First-principles data

At the PBEsol on HSE06 geometries level, a Re-for-Mg substitution (Re_Mg) in rock-salt MgO (charge +3, spin 1, about D4h symmetry, nucleus: Mg with 6 O at 2.03 to 2.19 Å, 3.06 Å from the atom with the most spin, mean of 8 alike) shows a magnesium-25 quadrupole coupling constant eQV_zz/h of -2.73 MHz and an integrated spin magnetization in the atom's Voronoi volume of 0.005 electrons.

According to rev-vdW-DF2//r²SCAN+rVV10, SiMe3(NMe2) adsorbed on bare Ge(111), with adatoms and rest atoms (2×2) (coverage 0.60 per nm², intact) (remark: the same calculation in r2SCAN+rVV10 missed its lab check) has an electronic adsorption energy ΔE_ads, exothermic negative of -0.82 eV.

According to r2SCAN meta-GGA, the Mn_Ir-C_i pair in Ir in No. 225 (108-site supercell, 4.32 Å apart, sharing 1 host neighbour, C beside 6 Ir) (remark: the functionals find different magnetic states) has a μ(Mn) of 3.54 μ_B and a μ(C) of 0.00 μ_B.

According to ωB97M-V//ωB97X-D3(BJ), the homogeneous gas reaction in which HfHI3 and SiH4 swap ligands to yield HfH2I2 and SiH3I (remark: not checked against measurements; the saddle lies below the separated products) has a ΔH‡(298 K) relative to separated reactants on the singlet surface of 88.3 kJ mol⁻¹.

At the PBEsol on r²SCAN geometries level, amorphous Y2Si2O7 with one added Ru atom (charge +2, mean over cells) (remark: not checked against measurements; a learned potential made the glass; a lower path may be missing) shows a barrier for 10 Å migration out of its deepest site of 2.63 eV.

According to r2SCAN meta-GGA, an O vacancy with added N near the interface of amorphous ZrO2 on amorphous Al2O3 (0.1 Å into the amorphous Al2O3 from interface 1) (remark: one site in one model; a metastable level in HSE06; the glass itself may hold the carrier; a nearby site is lower; a lower state of another sort isn't counted; includes a wider rearrangement of the stack; an unsure charge correction; the same calculation in HSE06 missed its lab check) has an Et − Ev (+4/+3), a-ZrO2 of 0.28 eV.

According to TASK on r²SCAN+rVV10 geometries, a shorted capacitor of polar (Pca21) Hf0.5Zr0.5O2 (001) between Ta-ended TaN(111) electrodes (8 cation planes thick, ordered alloy, rock-salt TaN strained to fit the film, abrupt single-domain model, polarization counted from cubic fluorite, with 1/2 O removed and 1/2 F added for each outermost cation at its top interface, polarized away from the top interface) (remark: not checked against measurements; an electrode reconstructed in the reference capacitor) has a change in electron barrier height at the top interface relative to the stoichiometric interface of 0.19 eV.

According to ωB97M-V//ωB97X-D3(BJ), the gas-phase ligand exchange MoOF4 + Zn(C2H5)2 → MoO(C2H5)F3 + Zn(C2H5)F (remark: not checked against measurements) has a ΔH_rxn at 298 K of -14.4 kJ mol⁻¹, a Gibbs free energy of reaction at 100 °C and 1 bar of -15.6 kJ mol⁻¹, a Gibbs free energy of reaction at 200 °C and 1 bar of -16.3 kJ mol⁻¹, a Gibbs free energy of reaction at 300 °C and 1 bar of -17.1 kJ mol⁻¹ and a Gibbs free energy of reaction at 400 °C and 1 bar of -18.0 kJ mol⁻¹.

At the G0W0@ωB97X-D3(BJ)//ωB97X-D3(BJ) level, gaseous InCl(NEtMe) (name: chloro(ethylmethylamido)indium) (remark: not checked against measurements) shows an ionisation energy of occupied level 7, counted from the highest, degenerate levels grouped of 11.1 eV, an ionisation energy of occupied level 8, counted from the highest, degenerate levels grouped of 12.6 eV, an ionisation energy of occupied level 9, counted from the highest, degenerate levels grouped of 13.1 eV, an ionisation energy of occupied level 10, counted from the highest, degenerate levels grouped of 13.3 eV, an ionisation energy of occupied level 11, counted from the highest, degenerate levels grouped of 13.4 eV and an ionisation energy of occupied level 12, counted from the highest, degenerate levels grouped of 13.9 eV.

According to ωB97M-V/SMD//B3LYP-D4, the first transition state in the aqueous oxidation of the Si-Ge bond of SiH2(OH)-GeH3 (a cluster model of SiGe) by H2O2 with NH3 (3 further explicit waters, etchant at 1 mol/L, its parts already together, multistep oxidation; at this point: Si-O forms and H transfer) has a Si–Ge(leaving group) Wiberg bond index of 0.94, a net atomic charge of the silicon centre from intrinsic atomic orbitals of 0.90 e, an IAO charge on the leaving Ge of 0.15 e and a Si-O Wiberg bond order (forming bond) of 0.17.

According to r²SCAN with semicore states, an O atom (bonded to 3 Ga at 1.85 to 1.94 Å) (the higher in coupling of 2 such) in amorphous In-Ga oxide (In:Ga = 1:5) (defect-free, quenched sample 5) (remark: such values missed their lab check; a learned potential made the glass) has a ¹⁷O NMR quadrupolar coupling parameter C_Q of 6.51 MHz.

At the r2SCAN meta-GGA level, an O atom (neighbours Zn at 1.88 Å (which has 3 O), Ga at 1.94 Å (4 O), Zn at 2.13 Å (5 O), Zn at 2.15 Å (4 O); 2.12 Å from the defect) at an O vacancy (charge +2; the missing O was bonded to 4 Zn; nearest metals Zn at 1.9 Å, Zn at 2.0 Å, Zn at 2.3 Å, Zn at 2.4 Å and Ga at 2.9 Å) in amorphous Ga-Zn mixed oxide with a molar Ga-to-Zn ratio of 1:5 (remark: such values missed their lab check; a learned potential made the glass) shows a ¹⁷O NMR quadrupolar coupling parameter C_Q of -1.95 MHz and an EFG asymmetry parameter η of 0.58.

According to ωB97M-V with measured sublimation enthalpies, the reaction 1/3 [CuCl]3(g) + 1/6 (CH3)3CNH2(g) → Cu(s) + 1/6 CH3CCH(g) + 1/6 HCN(g) + HCl(g) (remark: this method missed its lab check) has a ΔH_298K for the reaction of 0.75 eV.

At the r2SCAN meta-GGA level, Si-site Ni impurity at the 90-degree Shockley partial dislocation in Si in No. 227 (Burgers vector 1/6⟨112⟩, line along ⟨110⟩, glide plane (111), core structure: glide set, with the single-period reconstruction, one defect per 15.4 Å of line) shows a dNN(Ni), bulk, q = -1 of 2.25 Å, a Lowdin charge of Ni, bulk defect in charge state -1 of 0.61 e and a local magnetic moment of Ni in the bulk host, charge state -1 (Hirshfeld partitioning) of 1.00 μ_B.

At the r²SCAN+rVV10 level, single sodium atom on free-standing graphene with a C monovacancy under a 4% biaxial tensile strain (where it lands, in a periodic sheet of 71 atoms) shows a Φ (atom side) of 3.81 eV.

At the PBEsol ΔSCF on r²SCAN+rVV10 geometries level, an Al atom (in C2H6Al; bonded to 2 C, and to 2 O of the surface) of the adsorbed product of the step O-H* + AlMe3 → O-AlMe2* + CH4 on amorphous SiO2 after drying, with 1.4 free OH/nm² and exposed, strained Si centers (coverage 0.69 per nm²) (remark: its lab check passed, but had no case like this; one small patch, and a learned potential made the glass; the surface is metastable, as it has a lower form; its calibration, in a metal, may not carry over; the product may have lower forms) shows a BE(Al 2p3/2) relative to E_vac of the surface prior to adsorption (single-line experimental calibration) of 78.93 eV.

At the ωB97M-V/C-PCM//B3LYP-D4 level, the aqueous cleavage of the Ge-N bond of Ge(OH)3-NHGeH3 (a cluster model of germanium oxynitride) by H2O2 (keeping its O-O bond) (3 further explicit waters, etchant at 1 mol/L, an alternative to the lowest path found, associative path) (remark: this method missed its lab check) shows a ΔG‡ at 25 °C (maximum rise in G from the reactants or any prior minimum) of 72.5 kJ mol⁻¹.

At the PBEsol ΔSCF on r²SCAN+rVV10 geometries level, a surface Al atom (bonded to 8 Al, and to O of the adsorbate; level with the adsorbate-free surface's top heavy atom; one of 2 alike) beside reacted dicobalt hexacarbonyl tert-butylacetylene (rearranged) on bare Al(111) surface (coverage 0.91 per nm²) (remark: its lab check passed, but had no case like this; other products may be lower) shows an EB(Al 2p3/2) (EF = 0, calibrated to one experimental line) of 73.10 eV and an Al 2p3/2 chemical shift referenced to the substrate's own Al 2p3/2 line of 0.46 eV.

At the HISS level, V_Si near the interface of HfO2/SiO2 on Si(001) (1.7 Å into the Si from interface 1, the upper (001) face of Si against SiO2, at a site bonded to 4 Si) (remark: one site in one model; one charge is only metastable; includes a wider rearrangement of the stack; not converged with the cell's size; the same calculation in HSE06 missed its lab check) shows an E(-1/-2) − EV, with EV of Si of 1.53 eV.

According to rev-vdW-DF2, the reaction MoO2(acac)2* → MoO2(CH3C(O)CHC(CH2)O)(acac)* + H* on Mo(321) precovered with 7.8 H per nm² (1.67 nm² cell, acac: acetylacetonate) (remark: this method missed its lab check on clean surfaces' barriers; the barrier may be far too high, as the path may not begin at the reactant's lowest pose; the clean surface was searched harder than the layer; further bonds break past the saddle) has a change in transition-state energy from the clean surface, with both energies relative to the gas of 1.06 eV.

At the HSE06 on r²SCAN geometries level, an O atom (neighbours Ga at 1.96 Å (which has 3 O), Ga at 2.04 Å (5 O), In at 2.16 Å (5 O), Zn at 2.32 Å (5 O), Zn at 2.47 Å (4 O); 2.73 Å from the defect) at an O vacancy holding one H (charge 0; as H on metal; the missing O was bonded to 3 In and 1 Zn; nearest metals Zn at 1.8 Å, In at 2.2 Å, In at 2.4 Å, In at 2.6 Å and Zn at 3.0 Å) in amorphous InGaZnO4 (remark: not checked against measurements; a learned potential made the glass; it may ionize in a larger cell; this form is never the stable one in HSE06) shows a ¹⁷O a_iso of -95.0 MHz, a smallest-magnitude principal component of the oxygen-17 hyperfine interaction of -85.0 MHz, an intermediate-magnitude principal component of the oxygen-17 hyperfine interaction of -85.0 MHz and a largest-magnitude principal value of the ¹⁷O hyperfine tensor of -115 MHz.

According to HSE06 on r²SCAN geometries, a Ga atom (bonded to 4 O; 3.56 Å from the defect) at interstitial H (charge +1; as a hydroxyl; nearest metals Ga at 2.3 Å, Ga at 2.4 Å, Ga at 2.7 Å, Ga at 2.7 Å and Ga at 3.0 Å) in amorphous Ga2O3 (remark: such values missed their lab check; a learned potential made the glass) has a ⁷¹Ga quadrupole coupling C_Q (eQV_zz/h) of 22.3 MHz.

According to rev-vdW-DF2//r²SCAN+rVV10, the reaction 1/2 F2(g) → F(surface) on reconstructed clean C54-TiSi2(001) after adsorption of 3.8 F per nm² (1.57 nm² cell) (remark: not checked against measurements; a rebuilt layer, which a real surface needn't reach) has an average reaction energy from zero to this coverage of -4.46 eV and a mean reaction energy between 0.6 nm⁻² and this coverage of -4.47 eV.

At the r2SCAN meta-GGA level, decohesion at a (0001) layer of tin atoms substituting for ruthenium in Ru in No. 194 (3.95 Sn per nm² or 1 per 4 primitive cells of the plane, neutral cell, cut between atomic planes 2.13 Å apart, with Sn on the relaxed surface after cleaving) (remark: r2SCAN probably overstates the clean faces' magnetism) shows a partial charge on tin from Bader analysis of 0.43 e, a shortest tin-ruthenium distance of 2.766 Å and a Sn height above the topmost host atom of 0.58 Å.